Calculated properties

[r2SCAN+rVV10] PaTl2RbSe4 [P2/m]: mh at 8° to [100] = 0.40 m0, b-axis hole mass mh,b = 0.80 m0, effective mass of holes at 8° to the ab-plane normal = 2.9 m0
[r2SCAN meta-GGA] L12 Co3Ta [Pm-3m]: formation energy = -0.08 eV per atom
[r2SCAN meta-GGA] Pd6AuBi3 [C2/m]: minimum palladium–gold bond distance d_min = 2.73 Å, minimum palladium–bismuth bond distance d_min = 2.79 Å
[r2SCAN meta-GGA] Sn6NiY2 [Cmmm] (remark: metallic, and in good metals electrons carry most of the heat): K/G = 1.56, compressional wave velocity = 4.21 km s⁻¹, shear wave velocity = 2.47 km s⁻¹, average acoustic velocity = 2.74 km s⁻¹, Debye temperature = 282 K, minimum phonon thermal conductivity = 0.61 W m-1 K-1
[r2SCAN meta-GGA] ScYLi2S4 [P2/m]: mean Bader effective charge QB of Li = 0.91 e, mean Bader effective charge QB of Y = 2.01 e, mean Bader effective charge QB of Sc = 1.89 e, mean Bader effective charge QB of S = -1.43 e
[r2SCAN meta-GGA] Ir4WNb3 [Pmmm]: ρ × λ (worst axis) = 9.04 ×10⁻¹⁶ Ω m²
[HSE06 hybrid DFT] YPtBi [F-43m]: computed fundamental gap including spin–orbit effects = 0.00 eV
[r2SCAN meta-GGA] CaTiF6 [R-3]: mn* parallel to the (001) plane = 11 m0, electron effective mass along [001] = 9.5 m0
[r2SCAN meta-GGA] YPtCrO6 [P-31c]: average volume of yttrium atoms by Bader partitioning = 12.9 Å^3, average volume of platinum atoms by Bader partitioning = 12.1 Å^3, average volume of chromium atoms by Bader partitioning = 6.4 Å^3, average volume of oxygen atoms by Bader partitioning = 12.6 Å^3
[r2SCAN+U] K4LiPu3O8 [C2/m]: number of electrons in occupied 2p states per O atom = 4.9, barycentre of the filled part of the O 2p band referenced to the Fermi energy = -3.98 eV
[r2SCAN meta-GGA] AmBiRa2O6 [C2/m]: effective mass of holes at 9° to the ab-plane normal = 0.71 m0, b-axis hole mass mh,b = 0.80 m0, mh at 9° to [100] = 0.88 m0
[r2SCAN meta-GGA] Al3GaEu [I4mm]: number of electrons in occupied 5d states per Eu atom = 1.8, barycentre of the filled part of the Eu 5d band referenced to the Fermi energy = -3.14 eV, number of electrons in occupied 4f states per Eu atom = 6.8, barycentre of the filled part of the Eu 4f band referenced to the Fermi energy = -0.61 eV, number of electrons in occupied 4s states per Ga atom = 1.0, barycentre of the filled part of the Ga 4s band referenced to the Fermi energy = -7.41 eV